First-principles data

1. trigonal ordered SnS0.5Te1.5 (space group No. 164): optPBE-vdW formation energy per atom -0.09 eV/atom
2. AgInSn (space group I4mm): PBEsol+SOC (remark: doubtful: it includes the strain energy of another functional's geometry) formation energy per atom 0.02 eV/atom
3. orthorhombic RbAuF4 (space group No. 71): r²SCAN formation energy per atom -1.95 eV/atom
4. monoclinic TaWZr2C4 (space group No. 10): PET-OMat-S (machine-learned potential) formation energy per atom -0.65 eV/atom
5. rhombohedral BaAl2As2 (space group No. 166): MS0 (remark: doubtful: it includes the strain energy of another functional's geometry) formation energy per atom -0.78 eV/atom
6. rhombohedral SnZn3Se3Te (space group No. 160): mBEEF (remark: doubtful: it includes the strain energy of another functional's geometry) formation energy per atom -0.48 eV/atom
7. tetragonal ordered Mg0.5Zn0.5Se (space group No. 115): RPA@r2SCAN formation energy per atom -1.19 eV/atom
8. monoclinic GaAlBSbP2 (space group No. 5): GGA-PBEsol formation energy per atom -0.05 eV/atom